Simulation summary

Q: What does GGA-PBEsol give for BaHfAs2O8 (space group C2/m)?
A: The ΔH_f is -2.29 eV per atom.

Q: What does optB86b-vdW give for Zr4CN2 (space group I4/mmm) (remark: doubtful: it includes the strain energy of another functional's geometry)?
A: The ΔH_f is -1.45 eV per atom.

Task: estimate the DFT-LDA result for ordered Si0.5Ge0.5O2 (space group Cm) (remark: doubtful: it includes the strain energy of another functional's geometry).
Answer: ΔH_f -2.45 eV per atom

Task: estimate the HSE result for Lu4N3 (space group I4/mmm).
Answer: ΔH_f -1.54 eV per atom

Q: What does r²SCAN give for PtAl3 (space group Pm-3m)?
A: The ΔH_f is -0.50 eV per atom.

Q: What does vdW-DF give for TaW2Mo (space group F-43m)?
A: The ΔH_f is -0.11 eV per atom.

Task: estimate the WC result for ordered BaSe0.25Te0.75 (space group Cmmm).
Answer: ΔH_f -1.84 eV per atom

Q: What does r²SCAN+rVV10 give for MnNiPdO6 (space group P312)?
A: The ΔH_f is -1.11 eV per atom.

Q: What does r²SCAN give for ZrNbNiSi3 (space group Amm2)?
A: The ΔH_f is -0.49 eV per atom.

Task: estimate the MACE-MPA-0 (machine-learned potential) result for MgCd3Se3Te (space group P3m1).
Answer: ΔH_f -0.74 eV per atom

Q: What does revTPSS give for SrLa3Zn2 (space group P4/mmm) (remark: doubtful: it includes the strain energy of another functional's geometry)?
A: The ΔH_f is -0.12 eV per atom.

Q: What does DFT-LDA give for TaMo2WN4 (space group Amm2) (remark: doubtful: it includes the strain energy of another functional's geometry)?
A: The ΔH_f is -0.90 eV per atom.

Q: What does r²SCAN give for Zn2SnTe4 (space group P-42m)?
A: The ΔH_f is -0.38 eV per atom.

Task: estimate the r²SCAN result for K2PbSnBi2 (space group P3m1).
Answer: ΔH_f -0.36 eV per atom

Task: estimate the MACE-MPA-0 (machine-learned potential) result for Na2CoSnI6 (space group R3).
Answer: ΔH_f -0.75 eV per atom

Task: estimate the AM05 result for CdZn3Se2Te2 (space group Pm).
Answer: ΔH_f -0.41 eV per atom

Q: What does TM give for TiTaCuC (space group R3m)?
A: The ΔH_f is -0.37 eV per atom.

Task: estimate the GGA-PBEsol result for Ca3NSb (space group P63/mmc).
Answer: ΔH_f -1.11 eV per atom

Task: estimate the HSE result for SnGe4Si (space group Imm2).
Answer: ΔH_f 0.07 eV per atom

Task: estimate the RPA@r²SCAN result for TiCoAg (space group I4mm).
Answer: ΔH_f -0.01 eV per atom

Q: What does PET-OMat-S (machine-learned potential) give for Al2BP3 (space group I-4m2)?
A: The ΔH_f is -0.34 eV per atom.

Task: estimate the DFT-LDA result for Ti2Hf2CN3 (space group Imm2) (remark: doubtful: it includes the strain energy of another functional's geometry).
Answer: ΔH_f -1.87 eV per atom

Q: What does PBEsol+D3(BJ) give for LaAg5 (space group F-43m) (remark: doubtful: it includes the strain energy of another functional's geometry)?
A: The ΔH_f is -0.14 eV per atom.

Task: estimate the HSE result for CdHgSTe (space group Pmm2).
Answer: ΔH_f -0.44 eV per atom

Q: What does r²SCAN give for Al6Sn5 (space group R-3c)?
A: The ΔH_f is 0.15 eV per atom.

Q: What does r²SCAN give for ZrAgZn (space group P-6m2)?
A: The ΔH_f is -0.18 eV per atom.

Task: estimate the r²SCAN+SOC result for VTaGe4 (space group C2/m).
Answer: ΔH_f -0.10 eV per atom

Task: estimate the TM result for LiAuP2 (space group Cm).
Answer: ΔH_f -0.24 eV per atom

Q: What does rVV10 give for Pb4Te4SeS (space group P2/m)?
A: The ΔH_f is -0.24 eV per atom.

Q: What does HSE give for Si5C3Ge2 (space group Imm2)?
A: The ΔH_f is 0.15 eV per atom.

Task: estimate the r²SCAN result for Pd3AgCu2 (space group P4/mmm).
Answer: ΔH_f -0.10 eV per atom

Q: What does DFT-LDA give for Ba2TlTaO6 (space group Fm-3m) (remark: doubtful: it includes the strain energy of another functional's geometry)?
A: The ΔH_f is -2.81 eV per atom.